Compound  Symmetry  Functional  ρ [g/cm³]  Formation energy with respect to competing phases [meV/atom]
FeVCl2F4  P42nm  r2SCAN+U  3.50  60
LiCoPO4 (lithium cobalt phosphate)  No. 62  r2SCAN+U  3.77  -5